With r2SCAN+rVV10, we obtain for an uncharged 180° domain wall in an SnS-type monolayer of Ge2STe (Ge and S above, Ge and Te below) (started on a row with a lower metal, two walls per 6 cells) (remark: not checked against measurements; the wall may be at a saddle, and functionals differ widely) a σ_DW (negative if stripe domains are more stable) of 122.32 meV/Å and a maximum polar displacement within a domain as a fraction of the single-domain value of 0.96.

With GGA-PBEsol, we obtain for an uncharged 180° domain wall in an SnS-type monolayer of Sn2SSe (Sn and S above, Sn and Se below) (started between two rows, two walls per 10 cells) (remark: not checked against measurements; the wall may be at a saddle, and functionals differ widely) a σ_DW (negative if stripe domains are more stable) of 10.38 meV/Å, a domain-wall width from the steepest row-to-row gradient of 9.6 Å and a maximum polar displacement within a domain as a fraction of the single-domain value of 0.94.

With GGA-PBEsol, we obtain for an uncharged 180° domain wall in an NbOI2-type monolayer of NbOCl2 (at +4% strain along the metal-oxygen chain axis with the other axis held, started within a pair of chains, two walls per 4 cells) (remark: not checked against measurements; the wall may be at a saddle, and functionals differ widely) a σ_DW (negative if stripe domains are more stable) of 2.25 meV/Å, a domain-wall width from the steepest row-to-row gradient of 3.0 Å and a maximum polar displacement within a domain as a fraction of the single-domain value of 1.

With LDA, we obtain for an uncharged 180° domain wall in an SnS-type monolayer of GeS (at -2% strain along the armchair axis with the other axis held, started on a row with an upper metal, two walls per 6 cells) (remark: not checked against measurements; the wall may be at a saddle, and functionals differ widely) a σ_DW (negative if stripe domains are more stable) of 34.92 meV/Å and a maximum polar displacement within a domain as a fraction of the single-domain value of 0.42.